At the r²SCAN level, In2MnZnF6 (Fm-3m, No. 225) (+2% (110) biaxial strain, out-of-plane dimension fixed) shows a net magnetic moment μ of 0.50 μ_B/atom.

According to r²SCAN, CaCo2Si2 (I4/mmm, No. 139) has a phonon contribution to the basal-plane electrical resistivity at 300 K of 14.13 μΩ·cm, a ρc (phonon-limited, 300 K) of 8.407 μΩ·cm, an EPC constant λ of 0.179 and an electron MFP at 300 K of 14.66 nm.

According to LDA, Ti5Pd (Cmmm, No. 65) ([100] axis strained uniaxially by +3%) has a V/N of 15.6 Å³ per atom.

At the rVV10 level, InGaSe2Te (Cm, No. 8) ((001) plane strained biaxially by -2.25%) (remark: without LO-TO splitting) shows a maximum zone-center phonon frequency (no LO-TO splitting) of 274 cm⁻¹.

At the HSE06 level, GeBi4Te7 (P-3m1, No. 164) (-2.4% [11-20] uniaxial strain, lateral dimensions fixed) shows a calculated bandgap energy of 0.86 eV. Experimentally, unstrained GeBi4Te7 (P-3m1) has a band gap of 0.21 eV (electrical resistivity).

At the SevenNet-0+D3(BJ) (machine-learned potential) level, SrBi2O6 (P-31m, No. 162) shows a ΔHf of -1.48 eV atom⁻¹.

At the HISS level, ZnSiO3 (P-1, No. 2) shows a polycrystalline shear wave velocity of 2.951 km s⁻¹ and a θD from the mean sound velocity of 424.9 K.

According to SevenNet-0 (machine-learned potential), Ca2Al7GaO14 (P1, No. 1) has a polycrystalline shear wave velocity of 3.760 km s⁻¹ and a θD from the mean sound velocity of 534.4 K.

At the PET-MAD-S 1.6 (machine-learned potential) level, Na2PbGeTe4 (I-42m, No. 121) shows a θD from the mean sound velocity of 95.62 K.

According to r2SCAN-L, NiCu2In4 (R-3m, No. 166) has a V/N of 19.7 Å³ per atom.

According to N12, Hf2Ga (I4/mmm) (on the lattice of Ti2Ga) has a density of states within about 0.2 eV of the Fermi energy of 0.729 states/eV per atom and a ⟨vF⟩ of 4.267 10⁵ m/s.

At the LDA level, VRh2Sn (I4/mmm, No. 139) shows a density of states within about 0.4 eV of the Fermi energy of 0.927 states/eV per atom, a spin polarization near EF of 52.75 % and a maximum local spin moment of 1.158 μ_B.

According to SevenNet-l3i5 (machine-learned potential), AgLiHgSiTe4 (I-4, No. 82) has a frequency of the lowest Γ-point optical mode (negative values denote imaginary frequencies) of 29.19 cm⁻¹.

At the HSE06 level, CdHgZn2Se4 (Cm, No. 8) ([100] axis strained uniaxially by +2%) shows a calculated bandgap energy of 1.23 eV.

At the LDA level, B2NP (P3m1) shows an elastic modulus C44 of 173.9 GPa, a VRH Poisson's ratio of 0.159, an empirically estimated Vickers hardness of 30.60 GPa, a polycrystalline P-wave velocity of 12.43 km s⁻¹, a polycrystalline shear wave velocity of 7.915 km s⁻¹ and a θD from the mean sound velocity of 1267 K.

According to r²SCAN, Ba2ZrPbO6 (Fm-3m) (-1% uniaxial strain along [111]) (remark: without LO-TO splitting) has a maximum zone-center phonon frequency (no LO-TO splitting) of 755 cm⁻¹.

According to PET-OMat-S+D3(BJ) (machine-learned potential), Sc5InAlN7 (R3m, No. 160) has an isotropic shear modulus μ (Hill approximation) of 132.7 GPa, a VRH Young's modulus of 327.1 GPa, an elastic modulus C11 of 397.3 GPa, an elastic modulus C12 of 116.2 GPa, an elastic modulus C13 of 98.71 GPa and an elastic modulus C33 of 411.7 GPa.

At the PET-MAD-S 1.6 (machine-learned potential) level, LiZrIn6 (P4/mmm, No. 123) (remark: without LO-TO splitting) shows a maximum zone-center phonon frequency (no LO-TO splitting) of 243 cm⁻¹.

According to r²SCAN, Fe3Ni4Ge (P4/mmm, No. 123) (at 8 gigapascals) has a calculated bandgap energy of 0.00 eV.

At the PBEsol level, Ca2PtGaO6 (R-3, No. 148) (at 4 gigapascals) (remark: without LO-TO splitting) shows a maximum zone-center phonon frequency (no LO-TO splitting) of 747 cm⁻¹.

According to rev-vdW-DF2, Sn2Ge2SSe3 (Pm) (+2% biaxial strain in the (001) plane) has a V/N of 26.7 Å³ per atom.

According to GFN1-xTB (tight binding), GeSi7 (R3, No. 146) (in the SnSi7 lattice) has a density of states within about 0.2 eV of the Fermi energy of 0.109 states/eV per atom.

At the r²SCAN level, CdZn4S3Te2 (R3m) (-1.5% biaxial strain in the (11-20) plane) shows a frequency of the lowest Γ-point optical mode (negative values denote imaginary frequencies) of 26.44 cm⁻¹.

According to LDA, ZrC (P6/mmm) has a calculated bandgap energy of 0.00 eV.